Computed values

According to r2SCAN+rVV10, Cu$_{2}$AgSe$_{2}$ (P-3m1, #164) has an unscreened Drude plasma energy of 3.34 eV, an unscreened plasma energy (minimum over polarisation directions) of 1.02 eV, a lowest-energy plasmon of 1.87 eV, a width of the transparent region above the plasmon frequency of 0.40 eV, a fraction of incident sunlight absorbed by an opaque specimen of 57 % and a VLT (10 nm film) of 74 %.

At the r2SCAN meta-GGA level, ScCo4In (F-43m) shows an unscreened Drude plasma energy of 3.89 eV, a lowest-energy plasmon of 14.29 eV, a plasmonic quality factor −ε$_{1}$/ε$_{2}$ at 633 nm of 0.19, a fraction of incident sunlight absorbed by an opaque specimen of 39 %, a VLT (10 nm film) of 23 % and an absorptive part ε$_{2}$ of the interband dielectric function averaged from 800 to 2500 nm of 44.

At the r2SCAN meta-GGA level, Ga$_{4}$In$_{4}$Mg (I4/mmm, #139) shows an unscreened Drude plasma energy of 8.38 eV, a lowest-energy plasmon of 12.14 eV, a plasmonic quality factor −ε$_{1}$/ε$_{2}$ at 633 nm of 2.5, a fraction of incident sunlight absorbed by an opaque specimen of 10 %, a VLT (10 nm film) of 11 % and a hyperbolic spectral bandwidth Δ(ħω) of 0.00 eV.

At the r2SCAN meta-GGA level, GaAu$_{2}$Cu$_{5}$ (I4/mmm, #139) shows an unscreened Drude plasma energy of 7.93 eV, an unscreened plasma energy (minimum over polarisation directions) of 7.81 eV, a lowest-energy plasmon of 12.85 eV, a plasmonic quality factor −ε$_{1}$/ε$_{2}$ at 633 nm of 2.4, a fraction of incident sunlight absorbed by an opaque specimen of 21 % and a VLT (10 nm film) of 45 %.